First-principles data

NaRb2AsBr6 (#14) | r²SCAN+rVV10 | mean Bader charge (Rb) 0.86 e | mean Bader charge (Na) 0.87 e | mean Bader charge (As) 1.09 e | mean Bader charge (Br) -0.61 e
Mg7Y (#225) | r²SCAN | mean Bader charge (Y) 0.23 e | mean Bader charge (Mg) -0.03 e
AlInCu (#129) | r²SCAN | mean Bader charge (Cu) -1.61 e | mean Bader charge (In) 0.17 e | mean Bader charge (Al) 1.44 e
Y10SiSb5 (Pmc21) | r²SCAN+rVV10 | mean Bader charge (Y) 1.32 e | mean Bader charge (Si) -2.56 e | mean Bader charge (Sb) -2.08 e